DFT results

crystal  symmetry  experimental value  functional  result
GaInO3  R-3, rhombohedral  -  r²SCAN  D_calc 6.895 g/cc; average nearest-neighbor distance ⟨dNN⟩ 1.989 angstrom; unit-cell parameter a 5.238 angstrom; lattice constant c 14.14 angstrom; avg. NN distance at the Ga site (6 neighbors) 2.013 angstrom
CdCo6Ge6  P6/mmm, hexagonal  -  GGA-PBE  D_calc 8.569 g/cc; average nearest-neighbor distance ⟨dNN⟩ 2.455 angstrom; unit-cell parameter a 5.102 angstrom; lattice constant c 7.753 angstrom; avg. NN distance at the Cd site (20 neighbors) 3.073 angstrom
AuCs  Pm-3m, cubic  density 7.065 g/cm³ (CsCl type), a = 4.263 Å (CsCl type)  GGA-PBEsol  D_calc 7.547 g/cc; average nearest-neighbor distance ⟨dNN⟩ 3.612 angstrom; unit-cell parameter a 4.171 angstrom; avg. NN distance at the Cs site (8 neighbors) 3.612 angstrom
FeCoSn2  P2_1, monoclinic  -  GGA-PBEsol  D_calc 9.528 g/cc; average nearest-neighbor distance ⟨dNN⟩ 2.570 angstrom; unit-cell parameter a 4.977 angstrom; lattice constant b 4.936 angstrom; lattice constant c 4.997 angstrom; lattice angle β of the conventional cell 90.49 deg
CaCo2Si4O12  C2  -  r²SCAN  D_calc 3.619 g/cc; average nearest-neighbor distance ⟨dNN⟩ 1.690 angstrom; unit-cell parameter a 9.632 angstrom; lattice constant b 8.736 angstrom; lattice constant c 5.266 angstrom; lattice angle β of the conventional cell 106.8 deg
BaPb3Al2Nb2O12  I4mm, tetragonal  -  r²SCAN  D_calc 7.974 g/cc; average nearest-neighbor distance ⟨dNN⟩ 2.094 angstrom; unit-cell parameter a 5.612 angstrom; lattice constant c 15.75 angstrom; avg. NN distance at the Pb site (12 neighbors) 2.807 angstrom
PbCdSSe  R3m, rhombohedral  -  GGA-PBEsol  D_calc 7.487 g/cc; average nearest-neighbor distance ⟨dNN⟩ 2.815 angstrom; unit-cell parameter a 4.075 angstrom; lattice constant c 19.92 angstrom; avg. NN distance at the Cd site (6 neighbors) 2.784 angstrom
Li3Hg  Fm-3m, cubic  -  GGA-PBEsol  D_calc 5.492 g/cc
RuIn2  Fddd, orthorhombic  -  r²SCAN  D_calc 10.01 g/cc; average nearest-neighbor distance ⟨dNN⟩ 2.789 angstrom; unit-cell parameter a 5.218 angstrom; lattice constant b 8.856 angstrom; lattice constant c 9.503 angstrom; avg. NN distance at the In site (10 neighbors) 2.919 angstrom
ordered WS0.25Te1.75  Cm, monoclinic  -  rev-vdW-DF2  D_calc 9.337 g/cc; average nearest-neighbor distance ⟨dNN⟩ 2.656 angstrom; unit-cell parameter a 28.71 angstrom; lattice constant b 3.487 angstrom; lattice constant c 6.033 angstrom; lattice angle β of the conventional cell 102.0 deg
fcc iridium  Fm-3m, cubic  density 22.5 g/cm³ (fcc, 293 K), a = 3.839 Å (fcc, synthetic)  GGA-PBEsol  D_calc 22.66 g/cc; average nearest-neighbor distance ⟨dNN⟩ 2.711 angstrom; unit-cell parameter a 3.833 angstrom; avg. NN distance at the Ir site (12 neighbors) 2.711 angstrom
AlB2-type NbB2  P6/mmm  density 6.9 g/cm³, a = 3.089, c = 3.303 Å (AlB2 type (C32), ideal composition, X-ray diffraction)  GGA-PBE  D_calc 6.856 g/cc; average nearest-neighbor distance ⟨dNN⟩ 2.010 angstrom; unit-cell parameter a 3.105 angstrom; lattice constant c 3.322 angstrom; avg. NN distance at the Nb site (12 neighbors) 2.444 angstrom
Cd3SeTe2  P-3m1, trigonal  -  r²SCAN  D_calc 7.034 g/cc; average nearest-neighbor distance ⟨dNN⟩ 2.957 angstrom; unit-cell parameter a 4.197 angstrom; lattice constant c 10.39 angstrom; avg. NN distance at the Cd site (6 neighbors) 2.980 angstrom
Na3Au  Fm-3m  -  GGA-PBEsol  D_calc 4.679 g/cc; average nearest-neighbor distance ⟨dNN⟩ 3.129 angstrom; unit-cell parameter a 7.227 angstrom; avg. NN distance at the Au site (8 neighbors) 3.129 angstrom
Ag3SiP7  P2_1/m, monoclinic  -  r²SCAN  D_calc 4.591 g/cc; average nearest-neighbor distance ⟨dNN⟩ 2.276 angstrom; unit-cell parameter a 6.201 angstrom; lattice constant b 10.98 angstrom; lattice constant c 6.310 angstrom; lattice angle β of the conventional cell 106.9 deg
TiMoCo2Si2  P2_1/m, monoclinic  -  GGA-PBE  D_calc 6.879 g/cc; average nearest-neighbor distance ⟨dNN⟩ 2.370 angstrom; unit-cell parameter a 6.085 angstrom; lattice constant b 3.644 angstrom; lattice constant c 6.921 angstrom; lattice angle β of the conventional cell 90.66 deg